Simulation summary

## a 3-atom Ir cluster on α-cristobalite SiO2(101) with 2.4 OSiMe3 and 2.4 OH per nm², lowest flat-lying form
r²SCAN+rVV10 results
remark: may include a change of the surface itself; an atom lies within the surface; the flat form isn't level
net Bader charge of the cluster: 0.01 e